Simulation summary

Q: What does DFT (r2SCAN) give for TiRuAl2 in F-43m, No. 216?
A: The direction-averaged hole mass m_h (harmonic mean) is 0.593 m_0, the shear modulus (VRH average) is 62.84 GPa, the aggregate Young's modulus Y (VRH) is 168.4 GPa, the single-crystal elastic constant C11 is 203.1 GPa and the single-crystal elastic constant C12 is 161.0 GPa.

Q: What does DFT (PBEsol) give for ordered ZnS0.8Se0.2 in I-4, No. 82?
A: The direction-averaged hole mass m_h (harmonic mean) is 0.330 m_0, the shear modulus (VRH average) is 33.45 GPa, the aggregate Young's modulus Y (VRH) is 87.50 GPa, the single-crystal elastic constant C11 is 112.6 GPa and the single-crystal elastic constant C12 is 52.87 GPa.

Task: estimate the DFT (r2SCAN) result for Zn5Ga2S8 in I-4m2, No. 119.
Answer: direction-averaged hole mass m_h (harmonic mean) 0.541 m_0

Task: estimate the hybrid DFT (HSE06) result for GdSiO in C2/m, No. 12.
Answer: direction-averaged hole mass m_h (harmonic mean) 0.838 m_0 and largest single-site spin moment (m_max) 6.934 Bohr magnetons